Simulation summary

NaBaLaBr6 (space group P3), -0.5% biaxial strain in the (0001) plane by HSE06 (remark: doubtful) → hole mass (harmonic mean over directions) 0.870 m_e
Hf3TiTa4Si4 (space group Amm2), -2% uniaxial strain along [010] by r2SCAN → density of states within about 0.4 eV of the Fermi level 0.450 states/eV per atom, energy relative to the unstrained cell 8.049 meV/atom, uniaxial stress, positive in tension -7.538 GPa